Computed values

HSE06 with independent particles gives trigonal Zr2SnO6 in P-31m a Abbe number on HSE06's bands of 35.4, an electronic permittivity by independent particles on HSE06's bands of 4.09 and an absorption coefficient at 193 nm on HSE06's bands of 54.67 per μm. an optimally tuned hybrid with spin-orbit coupling gives hexagonal YGaO3 in P63cm a calculated band gap of 5.5 eV. hybrid DFT (HSE06) predicts that orthorhombic CuMg14AlO16 in Pmmm has a density of 3.84 g/cm³ and an energy above competing phases of 50 meV/atom. G0W0 from r2SCAN predicts that AgSnTe2 in P4/mmm has a lifetime of electrons at 2 eV by G0W0 of 12.4 fs, an inelastic mean free path of electrons at 2 eV by G0W0 of 15.3 nm, an inelastic mean free path of electrons at 5 eV by G0W0 of 2.7 nm, a lifetime of holes at 2 eV by G0W0 of 3.8 fs and an inelastic mean free path of holes at 2 eV by G0W0 of 3.0 nm. DFT (r2SCAN) gives a (111)-oriented CF-type CaAl2O4 surface a surface energy of 1.7 J/m². DFT (r2SCAN) gives a (0001)-oriented trigonal RhPd2Be3 surface in P-3m1 a surface energy of 2.4 J/m². DFT (r2SCAN) predicts that tetragonal Zn3BeO4 in I-42m has a density of 5.42 g/cm³, an energy above competing phases of 39 meV/atom and a cohesive energy of 4.38 eV/atom. a photodiode's simulation (drift-diffusion, with HSE06's gap and AMSET on r2SCAN+U's bands) predicts that ilmenite-type CuVO3 in R-3 (wavelength: 1000, thickness: 2500, diameter: 30, bias: 5, gap: HSE06, bands: semilocal) (remark: for evenly absorbed light, since the calculation absorbs none) has a photodiode bandwidth of 0.21 GHz and a saturation current density of 105.7 A/cm². DFT (r2SCAN) predicts that rhombohedral La3YTi4O14 in R-3m has a magnetic moment of 0.0 μB per atom. r2SCAN+rVV10 predicts that the (221) surface of Na4PbBi3 in Pmma has a surface energy of 0.4 J/m². G0W0 from r2SCAN predicts that monoclinic K3Ag2 in C2/c has a lifetime of electrons at 2 eV by G0W0 of 2.3 fs, an inelastic mean free path of electrons at 2 eV by G0W0 of 0.9 nm, an inelastic mean free path of electrons at 5 eV by G0W0 of 0.296 nm, a lifetime of holes at 2 eV by G0W0 of 2.3 fs and an inelastic mean free path of holes at 2 eV by G0W0 of 0.9 nm. r2SCAN+rVV10 predicts that MgCdTeSe in R3m has a lattice thermal conductivity along a at 300 K by the Boltzmann equation in r2SCAN of 7.05 W/(m K), a lattice thermal conductivity along b at 300 K by the Boltzmann equation in r2SCAN of 7.05 W/(m K), a lattice thermal conductivity along c at 300 K by the Boltzmann equation in r2SCAN of 5.53 W/(m K), a free path beyond which half of the heat is carried at 300 K by the Boltzmann equation in r2SCAN of 48.6 nm, a mean lattice thermal conductivity with one isotope of each element at 300 K by the Boltzmann equation in r2SCAN of 6.73 W/(m K) and a share of the heat-carrying phonons' scattering that is by four-phonon collisions at 300 K by the Boltzmann equation in r2SCAN of 24.3 %. r2SCANh, of the electrons alone, at long wavelengths gives monoclinic SrCrO4 a birefringence of 0.072 and a refractive index of 1.809. Experimentally, it has a refractive index of 2.01. DFT (r2SCAN) gives the (112) surface of BaAgInSn2 in I4mm a surface energy of 0.5 J/m². r2SCAN with independent particles and HSE06's gap, where absorption reaches 1 per μm predicts that monoclinic ordered Mg0.5Hg0.5Te0.25Se0.75 in C2 (gap: HSE06, wavelength: 1064, thickness: 500) has a photon energy at which absorption reaches 1 per μm of 1.70 eV. DFT (r2SCAN) predicts that Ba(BF4)F in Pmn21 has a magnetic moment of 0.0 μB per atom. G0W0 from r2SCAN (with r2SCAN's spin-orbit coupling added) predicts that monoclinic Sr2Ti3O8 in C2/m has a calculated least direct gap by G0W0 with spin-orbit coupling of 5.12 eV and a calculated excess of the least direct gap over the band gap by G0W0 with spin-orbit coupling of 0.17 eV. r2SCAN+U predicts that rhombohedral Sr4MnTi3O12 in R-3m has a largest atomic moment of 2.56 μB, a magnetisation of 0.00 T and a lead of parallel spins over the best other order of -9 meV per magnetic atom. strained cells' levels (r2SCAN, without spin-orbit coupling) gives chalcopyrite-type BeSiP2 a holes' deformation potential of 2.4 eV. r2SCAN, on the structure from r2SCANh, of the electrons alone, at long wavelengths gives layered LiNbO2 a refractive index in r2SCAN of 2.867 and a birefringence in r2SCAN of 1.337. r2SCAN, with independent particles predicts that cubic V6MnSi in Pm-3 has a film's extinction coefficient k at 248 nm of 3.10 and a film's refractive index n at 248 nm of 1.79. r2SCAN+rVV10 predicts that rhombohedral CdGaPS in R3m has a lattice thermal conductivity in its best direction at 300 K by the Boltzmann equation in r2SCAN of 20.85 W/(m K). DFT (r2SCAN) gives the (120) surface of Sc2Si3 in Fdd2 a work function of 4.1 eV. DFT (r2SCAN) predicts that orthorhombic Sr2Au3Bi in Pmmn (non-spin-polarized) has a density of 9.78 g/cm³, a cohesive energy of 3.47 eV/atom and a states at Fermi level of 0.302 per eV per atom. r2SCAN+U predicts that a (001)-oriented monoclinic NaBi2FeO6 surface in P21 has a surface energy of 0.6 J/m². DFT (r2SCAN) gives hexagonal La3AgGeS7 in P63 a static dielectric constant of 15. DFT (r2SCAN) predicts that monoclinic HgGa4Sb4Te in Cm has a density of 6.05 g/cm³, an energy above competing phases of 8 meV/atom and a cohesive energy of 2.65 eV/atom. DFT (r2SCAN) predicts that rhombohedral ScCr(BO3)2 in R-3 (remark: the magnetic order is undecided) has a largest atomic moment of 2.46 μB, a magnetisation of 0.37 T and a lead of parallel spins over the best other order of 0.0 meV per magnetic atom. r2SCAN+rVV10 predicts that a (21-31)-oriented rhombohedral ordered GeTe0.75Se0.25 surface in R3m has a surface energy of 0.4 J/m². DFT (r2SCAN) predicts that rhombohedral Zr3O2 in R-3c has a ratio of the second-greatest to the greatest of the three principal plasma energies of 0.75, a share of sunlight that a flat surface absorbs of 46 %, a transmittance of daylight through a film 200 nm thick of 0.00 %, a plasmonic quality −ε1/ε2 at 555 nm of 0.00, a reflectance at 555 nm of 48 % and a contrast of the reflectance between polarisations at 555 nm of 8 points. r2SCAN with the gap of VASP's G0W0 from r2SCAN, with independent particles gives double perovskite Ca2FeOsO6 (gap: G0W0) a thickness for an optical density of 3 at 193 nm of 181 nm, a film's refractive index n at 193 nm of 1.95 and a film's extinction coefficient k at 193 nm of 0.58. DFT (r2SCAN) gives tetragonal Fe3Ni2 in I4/mmm a volume of 11 Å³ per atom.